Computed values

| compound | symmetry | system | functional | remark | isotropic hyperfine interaction constant A_iso for ⁸⁷Sr [MHz] | ⁸⁷Sr anisotropic hyperfine coupling b (A∥ = a + 2b) [MHz] |
|---|---|---|---|---|---|---|
| tetragonal SrTiO3 | I4/mcm | Al on Ti's site next to a vacancy of O, charge +2, spin 1/2, on the O site with 4 Sr and 2 Ti at a mean 2.49 Å, about C1 symmetry, nucleus: Sr with 12 O at 2.65 to 2.91 Å, 2.79 Å from the atom with the most spin | r2SCAN on HSE06 geometries | some of the distortion may be the host's own; the isotropic part lacks core polarization | 4.67 | 0.21 |